Formula; Theory; Remark; Minimum adsorbate–surface N–Sc distance [angstrom]; Nearest-neighbor distance from adsorbate Si to surface Si [angstrom]; Minimum adsorbate–surface Si–Sc distance [angstrom]; Minimum adsorbate–surface H–Sc distance [angstrom]; Maximum C–N bond distance in the adsorbate [angstrom]; d(C–C) in the adsorbate [angstrom]
SiHN(C(CH3)(NCH3))(CH3) adsorbed on Sc/Si-terminated ScSi(010) (axes c < a < b); rev-vdW-DF2; the program warned about an electronic state; 2.26; 2.34; 2.82; 2.05; 1.48; 1.50